First-principles data

With r²SCAN-D4//ωB97X-D3(BJ), we obtain for the gas-phase dissociative electron attachment e⁻ + SnMe3(OH) → SnMe2(OH) + CH3⁻ (remark: not checked against measurements) a thermochemical threshold at 0 K of 2.75 eV.
With r²SCAN+rVV10, we obtain for the band of the skeletal bend at Hf bonded to three Cl and two O (mixed with the torsion of OH bonded to Si; Hf-O stretch of OH bonded to two Hf; one mode per cell) at the reacting site after the step Hf-O-H* + HfCl4 → Hf-O-HfCl3* + HCl (earlier: HfCl4 binds at O-H and loses Cl as HCl, then H2O replaces the grafted group's Cl with OH, releasing HCl (three times)) on (101)-oriented alpha-cristobalite SiO2 with 4.9 Q3 Si-OH surface sites per nm² (supercell cross-section 1.6 nm²) (remark: such values missed their lab check in r2SCAN+rVV10; the product may have lower forms) a harmonic wavenumber of 526 cm^-1.
Calculations on interstitial As in zinc-blende GeSi (space group F-43m) with r²SCAN with HSE06 band edges (remark: a lower state may be missing) yield a 0–0 transition energy for electron capture starting from charge state +1 of 0.63 eV, a Franck–Condon shift for electron capture at charge +1 of 0.23 eV, an average phonon energy ⟨ħω⟩ for electron trapping at a defect of charge +1 of 21 meV, a HR factor S, lower limit (e⁻ capture, charge state +1) of 11.0, a classical electron capture barrier ΔEb (initial charge +1) of 0.17 eV and a spectral width of the emission at room temperature (e⁻ capture, initial q = +1) of 0.26 eV.
Calculations on gaseous ZrF3Cl (name: chlorotrifluorozirconium) with r²SCAN-D4//ωB97X-D3(BJ) yield a vertical IE of 12.36 eV.
With harmonic transition-state theory on rev-vdW-DF2, we obtain for *RuCl(CO)2 → *RuCl(CO) + *CO on the Al-terminated (100) facet of RuAl (remark: this method missed its lab check on barriers) a base-10 logarithm of the forward reaction rate constant in s⁻¹ at 200 °C of -5.4, a base-10 logarithm of the forward reaction rate constant in s⁻¹ at 300 °C of -2.4, a base-10 logarithm of the forward reaction rate constant in s⁻¹ at 400 °C of -0.3 and a log10 of the reverse reaction rate per site in s⁻¹ at unit coverages and 300 °C of 7.6.
With RPBE//rev-vdW-DF2, we obtain for the Ir(111) surface reaction step IrF6(s) + BH2(s) → IrF5(s) + BH2F(s), with (s) denoting an adsorbed surface species (remark: a reactant or product has no intact minimum; further bonds break past the saddle) a transition-state energy relative to the separately adsorbed reactants of 0.29 eV.
With r²SCAN+rVV10, we obtain for ZrO2:Bi (Pca2₁, 18.8% cation-site substitution, 4.69% of O sites vacant for charge balance) (σ = 0, Zr26Bi6O61 SQS (one configuration), homogeneous P reversal through P4_2/nmc) (remark: not checked against measurements; a more distorted form of the stress-free polar phase is lower; the tetragonal structure is distorted; the reversed state isn't stable) an activation energy to reach the tetragonal phase of 27.0 meV per formula unit.
With DFT (r2SCAN), we obtain for SiGe (F-43m) with In on 0.926% of the Ge sites (2.2×10²⁰ cm⁻³) (ordered alloy, periodic array of neutral dopants, at the undoped r2SCAN lattice, no spin-orbit coupling) (remark: not checked against measurements) an impurity potential seen by holes 0.14 eV from EV at a crystal momentum transfer of 0.38 Å⁻¹ (rms matrix element × V_cell) of 150 eV Å³.
With r²SCAN+rVV10, we obtain for the band of the bend of OH bonded to two Hf (mixed with the skeletal bend at OH bonded to two Hf; symmetric Hf-O stretch of OH bonded to two Hf; the 5th highest in wavenumber of 5 such; 2 modes per cell) at the reacting site after the step O-H* + HfBr4 → O-HfBr3* + HBr on hydroxylated m-HfO2(-111) (2.3 terminal OH and 2.3 μ-OH per nm²) (supercell cross-section 1.3 nm²) (remark: the product may have lower forms; less sure, as it couples to atoms that were held) a fraction of the band's vibrational character from the assigned motion of 40 %.
With rev-vdW-DF2, we obtain for cyclo[C(C(CH2)(CH3))CHCHC(CH3)CHCH] adsorbed on Ru(10-15) a shortest adsorbate-to-substrate C–Ru bond distance of 2.12 Å and a r_max(C–C), adsorbate-internal bonds of 1.51 Å.
With a collision-limit estimate on ωB97M-V//PBE0-D3(BJ), we obtain for the gas-phase reaction MnCp(CO)2(PEt3) → MnCp(CO)(PEt3) + CO (remark: not checked against measurements; the functionals disagree widely) a log10 of an upper bound on the high-pressure rate constant in s⁻¹ at 200 °C of 0.8, a log10 of an upper bound on the high-pressure rate constant in s⁻¹ at 300 °C of 4.1 and a log10 of an upper bound on the high-pressure rate constant in s⁻¹ at 400 °C of 6.4.
With DFT (r2SCAN), we obtain for the C_O–H_i pair in bixbyite indium sesquioxide (charge +1, C1 symmetry, local vibrational mode: the 5th highest of 6, mainly a stretch of In-C) a proportion of the vibrational mode's kinetic energy localised on the carbon of the defect of 0.90, a fraction of the mode's kinetic energy on one In atom 2.09 Å from the defect C atom of 0.05 and an angle between ⟨100⟩ and the displacement of the defect C atom of 13 deg.
With r²SCAN+rVV10, we obtain for antipolar o-HfO2 (Pbca) with 6.25% Al cation substitution compensated by 1.56% vacancies on the O sublattice (polar-phase (111) in-plane lattice, ε∥ = +2%, this phase in its lowest-energy epitaxial orientation, single quasirandom Hf30Al2O63 supercell) a CN_eff(Al) of 5.1, a mean interatomic distance from Al to its bonded neighbors of 1.931 Å, a CN_eff(Hf) of 6.6, a mean interatomic distance from Hf to its bonded neighbors of 2.138 Å, a CN_eff(O) of 3.3 and a mean interatomic distance from O to its bonded neighbors of 2.122 Å.
With RPBE//rev-vdW-DF2, we obtain for splitting of chemisorbed SiCl3F into adsorbed SiCl2F and a chlorine adatom on Si-terminated TaSi2(10-12) a transition-state energy referenced to the vapor-phase reactant of 0.97 eV.
With DFT (r2SCAN), we obtain for an O atom (neighbours Zn at 1.89 Å (which has 5 O), Zn at 2.06 Å (5 O), In at 2.14 Å (5 O), In at 2.47 Å (5 O); 2.85 Å from the defect) at interstitial H (charge -1; as H on metal; nearest metals In at 1.8 Å, In at 1.9 Å, Ga at 2.8 Å, In at 3.4 Å and Ga at 3.5 Å) in a-In–Ga–Zn–O with cation ratio In:Ga:Zn = 2:1:1 (remark: such values missed their lab check; a learned potential made the glass; usually not the lowest form at this charge) an electric quadrupole coupling constant C_Q of the O-17 nucleus of 2.20 MHz and an EFG asymmetry parameter η of 0.38.
Calculations on a bilayer of WSSe (Se-W-S from the bottom) on WSe2 sliding from AbA BcB to AbA CaC stacking (bottom-up stacking notation, uppercase anions, strained into a commensurate 1×1 cell) with optB86b-vdW (remark: not checked against measurements; sensitive to the choice of valence shells) yield an interlayer binding energy for AbA CaC stacking of 24.56 meV Å⁻², an interlayer sliding barrier starting from the AbA CaC configuration of 14.94 meV per unit cell, an activation energy per unit area for sliding away from the AbA CaC registry of 1.621 meV Å⁻², a sliding barrier (out of AbA BcB stacking) of 14.69 meV per unit cell and a peak shear stress τ_peak for interlayer slip from AbA CaC stacking of 435 MPa.
With RPBE//r²SCAN+rVV10, we obtain for the etch step (*Si)GeHCl2 + HCl(g) → *SiH + GeHCl3(g) (HCl breaking the last Ge-Si back bond) on (111)-oriented silicon in which every top surface atom carries one H atom (supercell cross-section 1.15 nm²) (remark: not checked against measurements) a binding energy of the reactant to the surface (negative if bound) of 0.03 eV, a ΔE_rxn with reactants and products at infinite separation of -0.45 eV, a reaction energy ΔEr (free reactants to adsorbed products, desorption excluded) of -0.31 eV and a desorption energy E_des of the volatile product of -0.14 eV.
Calculations on HCl-induced indium–nitrogen bond cleavage in [In(OH)3–NH2]⁻(aq) (a molecular model of InN under basic conditions) (reactants plus 3 explicit H2O, preformed etchant complex conc. 1 M, incoming group attaches to the metal first) with PBE0-D3(BJ)/SMD//B3LYP-D4 (remark: this method missed its lab check; the change with temperature is unreliable; the metal has fewer neighbors than in many solids, so may react far more easily than its film; the metal may hold too few waters; ωB97M-V's barriers on metals are below measured ones) yield a log10 of the reaction rate per bond in 1/s from the Eyring equation at 80 °C with the preassociated etchant complex at 1 M of 7.8.
With hybrid DFT (HSE06), we obtain for interstitial H near the interface of HfO2/SiO2 on Si(110) (2.7 Å into the amorphous SiO2 from interface 3, the second interface of SiO2 with HfO2, bonded to 1 O at charge +1, bonded to 2 Hf at charge -1) (remark: one site in one model) a net spin moment of the cell at charge 0 of 1 μB, a partial charge of the hydrogen atom from intrinsic atomic orbitals, charge state 0 of 0.01 e and a Hirshfeld spin population of the most spin-polarized atom, H, charge state 0 of 0.86 μB.
Calculations on the aqueous cleavage of the Si-F bond of Si(SiH3)3-F (a cluster model of silicon after a halogen's etch) by water (helped by NH3) (3 further explicit waters, etchant at 1 mol/L, associative path) with B3LYP-D4/C-PCM (remark: this method missed its lab check) yield a Gibbs free energy increase at 25 °C between the two points that define the ωB97M-V barrier of 38.5 kJ/mol.
With hybrid DFT (HSE06), we obtain for interstitial H next to interstitial H in HfZrO4 (space group Pc) (polar orthorhombic phase, Hf and Zr in alternate (001) planes, charge -1, spin 1/2, about C1 symmetry, nucleus: Zr with 7 O at 2.06 to 2.33 Å and 1 H at 2.22 Å, 3.71 Å from the atom with the most spin) (remark: not checked against measurements; this charge is never the stable one) a quadrupole interaction constant eQV_zz/h for zirconium-91 of -19.5 MHz and an EFG asymmetry parameter η of 0.62.
With r²SCAN+rVV10//rev-vdW-DF2, we obtain for Ni(CH3CH(CH3)NCHCHNC(CH3)CH3)(iPr-dad) adsorbed on Ni/Si-terminated NiSi(111) precovered with 13.0 Si per nm² (1.54 nm² cell, iPr-dad: 1,4-diisopropyl-1,4-diazabutadiene) (remark: the same calculation in rev-vdW-DF2 missed its lab check on clean surfaces; the surface itself rearranges; the search may have missed a lower arrangement of the layer) an energy of formation from Ni(s), CH4(g), NH3(g) and H2(g) of 15.38 eV and an adsorption energy relative to that on the clean surface (positive = destabilized) of 1.67 eV.
With r²SCAN+rVV10, we obtain for AlMe2Cl adsorbed on Pt(111), with a quarter layer of O in fcc hollows (2×2) (undissociated, 0.94 molecules/nm²) (remark: at best metastable, as a reacted form is lower in r2SCAN+rVV10) an adsorbate charge state from Bader charge analysis (net charge, electron gain negative) of 0.30 e and an adsorption-induced work function change of -0.10 eV.
Calculations on Ti(OMe)4 adsorbed on bare CoSi2(111), ending in a Si-Co-Si trilayer (undissociated, 0.91 molecules/nm²) with r²SCAN+rVV10 yield a substrate deformation energy E_def,sub of 0.14 eV, a molecular deformation energy on adsorption of 1.59 eV, a ΔE_int of the deformed adsorbate and slab of -4.63 eV and a dispersion component of the adsorption energy from the nonlocal correlation functional of -0.75 eV.
Calculations on Mo (space group Im-3m) (in uniaxial strain normal to (111), lateral lattice held) with DFT (r2SCAN) yield a minimum acoustic wave modulus ρv_min² (12% strain in tension) of 51.1 GPa.
Calculations on sphalerite-structure GaN:(Mg,Zr) with 16.7 at.% Mg and 16.7 at.% Zr relative to all cations (unstressed, disorder represented by a single Ga32Mg8Zr8N48 quasirandom cell) with r²SCAN+rVV10 (remark: not checked against measurements; sensitive to the k-mesh or electronic state) yield a total energy relative to the wurtzite structure of 30.8 meV per formula unit.
Calculations on F2 on the bare Ta-terminated θ-TaN(0001) surface (coverage 1.12 per nm², reacted: split into 2 × F (on Ta), 1 F-F bond opened) with r²SCAN+rVV10 (remark: the surface is metastable, as it has a lower form) yield a dispersion component of the adsorption energy from the nonlocal correlation functional of -0.19 eV.
With ωB97M-V/SMD//B3LYP-D4 with 12 explicit outer waters, we obtain for the addition of H⁺ and C2F3O2⁻ to [Zr(OH)4(H2O)2](aq) with loss of H2O to produce [Zr(C2F3O2)(OH)3(H2O)2](aq) (ligand, in any protonation state: trifluoroacetate) (remark: not checked against measurements, and ωB97M-V/SMD's mean absolute error on binding constants is 1.8 log units) a logarithmic equilibrium constant log K at 25 °C of 7.1 and a standard reaction Gibbs energy at 25 °C of -40.4 kJ/mol.
With transition-state theory on RPBE//r²SCAN+rVV10, we obtain for the reaction Ga (adatom) + In (top layer) → Ga (top layer) + In (adatom) (an adatom's exchange into the top layer) on unpassivated clean InAs(110) surface (periodic surface cell, 1.57 nm²) (remark: not checked against measurements) a log10 of the rate constant in s⁻¹ at 400 °C of 5.8, a log10 of the rate constant in s⁻¹ at 550 °C of 7.0 and a log10 of the rate constant in s⁻¹ at 700 °C of 7.9.
Calculations on heavily tungsten-doped β-Ga2O3 (C2/m) with dopants occupying 8.33% of the gallium sites (3.2×10²¹ atoms/cm³) (neutral dopant in a periodic supercell, site coordinated by 6 O, undoped r2SCAN lattice parameters, Cs site symmetry, without SOC) with HSE06 on r²SCAN geometries (remark: not checked against measurements) yield a computed host bandgap before doping of 4.151 eV.
With harmonic transition-state theory on rev-vdW-DF2, we obtain for the elementary step CHCHCHCHCHC* → CHCHCCHCHC* + H* over the silicon-terminated (021) facet of C49-phase TiSi2 (axis convention a < c < b) (remark: this method missed its lab check on barriers; the surface itself rearranges; the barrier may be far too high, as the path may not begin at the reactant's lowest pose) a log10 of the reverse reaction rate per site in s⁻¹ at unit coverages and 300 °C of 2.3.
Calculations on interstitial H near the interface of amorphous Al2O3 on β-Ga2O3(-201) (within amorphous Al2O3, 1.1 Å off interface 2, attached to 1 O in charge state q = +1, to 1 Ga in charge state q = -1) with HISS (remark: one site in one model; a metastable level in HSE06; the H stays a proton, with its electrons on the stack's own atoms; the same calculation in HSE06 missed its lab check) yield a Fermi-level position of the 0/-1 charge-state crossover above the β-Ga2O3 VBM of 3.31 eV.